Calculated properties

La2Ir2Si2C (space group C2/m, No. 12) by DFT (r2SCAN) -> EFG Vzz (La) 7.28 ×10²¹ V/m², EFG asymmetry parameter η at the La site 0.20, absolute value of the nuclear quadrupole coupling constant of lanthanum 36.3 MHz, highest La NQR frequency 7.74 MHz, EFG Vzz (Si) 4.01 ×10²¹ V/m², EFG asymmetry parameter η at the Si site 0.50
Ca-Pt-Cu compound Ca4PtCu (space group C2/c, No. 15) by DFT (r2SCAN) -> cell volume per atom 28.8 Å³/atom